Computed values

| crystal | space group | system | method | remark | result | experiment |
|---|---|---|---|---|---|---|
| Al2 Ga1 In1 S6 | No. 146 | under biaxial strain of +1.2% in the (11-20) plane | revPBE | - | theoretical band-gap energy 1.83 eV | - |
| Cr1 Mo1 N2 | No. 123 | - | PBEsol | - | electronic density of states near the Fermi level (within about 0.2 eV) 0.732 states/eV per atom; Fermi velocity averaged over the Fermi surface 3.782 10⁵ m/s; spin polarization near the Fermi level 7.77 %; highest spin moment of any atom 2.259 μ_B | - |
| P1 W1 | No. 109 | - | r2SCAN | - | electronic density of states near the Fermi level (within about 0.2 eV) 0.495 states/eV per atom; Fermi velocity averaged over the Fermi surface 5.056 10⁵ m/s | - |
| As1 Cl4 Cu1 | No. 12 | - | LDA | doubtful: the gap is so narrow that the bands may be inverted | hole eff. mass (directional harmonic avg.) 1.660 mₑ | - |
| Mo3 N6 W1 Zr2 | No. 156 | - | PBEsol | - | E_f -0.87 eV per atom | - |
| Ti1 W7 | No. 10 | - | LAK | - | electronic density of states near the Fermi level (within about 0.2 eV) 0.432 states/eV per atom | - |
| B1 CdS | - | - | r2SCAN | - | polycrystalline shear modulus in the Voigt-Reuss-Hill approximation 38.54 GPa; Young's modulus (Voigt–Reuss–Hill average) 100.1 GPa; C11 137.8 GPa; C12 55.54 GPa; C44 36.92 GPa | CdS (P63mc): shear modulus = 15 GPa; CdS (hexagonal, P63mc): Young's modulus = 42 GPa (293 K, polycrystal average from single-crystal data) |
| C1 N4 Si2 | No. 41 | under biaxial strain of +1.2% in the (001) plane | MACE-MPA-0 (machine-learned potential) | - | E(ε) − E(0) 5.009 meV/atom; average of the two in-plane principal stresses (tension taken as positive) 4.831 GPa | - |
| As1 In3 P2 | No. 156 | under biaxial strain of -1% in the (0001) plane | WC | - | theoretical smallest valence-to-conduction band gap at the same k-point 0.209 eV | - |
| Al2 In2 K1 Na3 | No. 115 | - | PBEsol | - | electronic density of states near the Fermi level (within about 0.2 eV) 0.198 states/eV per atom | - |
| N2 Nb1 Ta1 | No. 44 | - | PBEsol | without LO-TO splitting | highest optical phonon frequency at Γ 595 cm-1 | - |
| Mo4 S1 Se1 Te6 | - | sheet, under an in-plane biaxial strain of -1.5% | r2SCAN | doubtful | work function φ 4.79 eV | - |